{"formula": "gaseous SbBr2⁺", "case": "singlet, cation of: antimony dibromide", "xc": "ωB97X-D3(BJ)", "distance between the central Sb atom and a coordinating Br atom [Å]": 2.381, "Br–Sb–Br valence angle [°]": 100}
{"formula": "a-In–Ga–Zn–O with cation ratio In:Ga:Zn = 1:3:6", "case": "O atom (bonded to 1 Ga and 2 Zn at 1.80 to 2.13 Å), quenched structure 2, no defects", "xc": "LAK on r2SCAN geometries", "remark": "such values missed their lab check; a learned potential made the glass", "¹⁷O quadrupole coupling C_Q (eQV_zz/h) [MHz]": 3.48}
{"formula": "amorphous SiO₂ with one OH group per six Si atoms (Si₃₆O₇₅H₆ model)", "case": "reaction Si-OH + H2O → Si-OH + H2O of one molecule with one Si-OH bond, at one 1.61 Å bond picked for a low transition state, with the attacked Si bonded to 4 O, and the leaving O to 1 H and 1 Si at an angle of 120° to the bond, at the transition state", "xc": "r2SCAN+rVV10", "remark": "the glass is a bond-switching model", "net Bader charge of the silicon atom under attack [e]": 3.27, "net Bader charge on the departing O [e]": -1.37, "Bader charge of the molecule-derived O [e]": -1.42, "net Bader charge on the transferring H [e]": 0.66}
{"formula": "amorphous SiO2 with 4.1 Si-CH3 per nm²", "case": "band of the rock of CH3 bonded to Si (mixed with the motion of the slab's own bonds; the higher in wavenumber of 2 such; 11 modes per cell), cell area 1.5 nm²", "xc": "r2SCAN+rVV10", "remark": "such values missed their lab check in r2SCAN+rVV10; one small patch, and a learned potential made the glass; less sure, as it couples to atoms that were held", "lowest harmonic normal-mode frequency within the band [cm^-1]": 794, "max. harmonic freq. in the band [cm^-1]": 867, "harmonic wavenumber ν̃ probed by a surface-normal electric field [cm^-1]": 839, "ω_harm (E ∥ surface) [cm^-1]": 813}
{"formula": "aqueous [Hf(NCS)(OH)3(H2O)2]", "case": "distorted octahedral, singlet, ligand bound by 1 N; ligand, in any protonation state: thiocyanate", "xc": "B3LYP-D4/C-PCM with no outer waters", "largest harmonic wavenumber [cm^-1]": 3850}
{"formula": "amorphous InGaO_x (In/Ga = 3/1)", "case": "In atom (bonded to 5 O; 3.20 Å from the defect) at an O vacancy holding one H (charge +1; as H on metal; the missing O was bonded to 4 In; nearest metals In at 2.0 Å, In at 2.4 Å, In at 2.5 Å, In at 2.6 Å and In at 3.2 Å)", "xc": "r²SCAN", "remark": "such values missed their lab check, which had only other elements; a learned potential made the glass", "C_Q(¹¹⁵In) [MHz]": 189, "EFG tensor asymmetry": 0.43}
{"formula": "intermediate of the gas-phase reaction Hf(CH3O)3Cp + HOSiH2OSiH2OH → Hf(OSiH2OSiH2OH)(CH3O)3 + CpH", "case": "singlet, whose only reacting bonds are the old H-O and the new Hf-O and the new H-C; path: direct proton transfer from the second OH; second reactant: a molecular model of a pair of neighbouring silanols; surface modeled: silica", "xc": "ωB97X-D3(BJ)", "entropy minus the summed entropies of the isolated reactants, all at 1 bar and 298 K [J/(mol K)]": -207.6, "r(Hf–O) for the extra bond linking the two reactants [Å]": 2.02, "Mayer bond order of the additional Hf–O bond between the two reactants": 0.84, "Hirshfeld charge of the first reactant fragment [e]": 0.17}
{"formula": "a-InGaZnO₄ at a low density of 5.24 g/cm³", "case": "O atom (bonded to 2 In, 1 Ga and 1 Zn; 2.82 Å from the defect) at interstitial H (charge +1; as a hydroxyl; nearest metals Ga at 2.5 Å, Zn at 2.7 Å, In at 2.9 Å, Ga at 3.0 Å and In at 3.0 Å)", "xc": "r²SCAN", "remark": "not checked against measurements; a learned potential made the glass; without the cell's charged background, about 0.2 eV higher per unit of positive charge; with the core hole its sign may differ", "O 1s binding energy shift without final-state effects, relative to the O average in the defect-free film [eV]": 0.42, "ΔEB(O 1s, initial state) with respect to the same site in the defect-free cell [eV]": 0.18}
{"formula": "Cu", "sg": "#225", "case": "Al-O pair (Al on Cu's site and interstitial O), supercell with 108 lattice sites", "xc": "PBEsol on rescaled r2SCAN geometries", "remark": "not checked against measurements", "binding energy of the lowest-energy configuration found (positive = attractive) [eV]": 0.648}
{"formula": "gaseous ZrCp2Cl⁺", "case": "singlet, cation of: chlorobis(cyclopentadienyl)zirconium", "xc": "ωB97X-D3(BJ)", "shortest center-to-ligand Zr-C distance [Å]": 2.443, "longest Zr–C distance from the central atom to a ligand [Å]": 2.475, "R_Zr–Cl [Å]": 2.345, "Cl–Zr–Cp(centroid) angle [°]": 113, "∠Cp–Zr–Cp [°]": 134}
{"formula": "aqueous cleavage of the Si-N bond of Si(NH2)3-N(SiH3)2 (a cluster model of silicon nitride) by water (helped by NH4⁺)", "case": "with 3 extra explicit water molecules and 1 M etchant, via an associative route", "xc": "B3LYP-D4/C-PCM", "remark": "this method missed its lab check; probably overstates the barrier, as another protonated group would leave first; another path, with a much lower barrier, may be taken instead; ωB97M-V's Si-N barriers are far below those from measured etch rates", "Gibbs free energy increase at 25 °C between the two points that define the ωB97M-V barrier [kJ/mol]": 78.5}
{"formula": "bare Ru(0001)", "case": "surface Ru atom (bonded to 9 Ru, and to Mg of the adsorbate; 0.1 Å below the adsorbate-free surface's top heavy atom; one of 2 alike) beside intact adsorbed MgCp2, coverage 0.99 per nm²", "xc": "r2SCAN ΔSCF on r2SCAN+rVV10 geometries", "remark": "its lab check passed, but had no case like this; partly dissociated, with a bond stretched by over 18%", "Ru 3d5/2 binding energy (referenced to the Fermi level, calibrated to one measured line) [eV]": 279.48, "Ru 3d5/2 chemical shift referenced to the substrate's own Ru 3d5/2 line [eV]": -0.51, "initial-state component of the Ru 3d5/2 binding energy shift with respect to the substrate line [eV]": -0.48, "screening component of the substrate-referenced ruthenium 3d5/2 binding-energy shift [eV]": -0.03}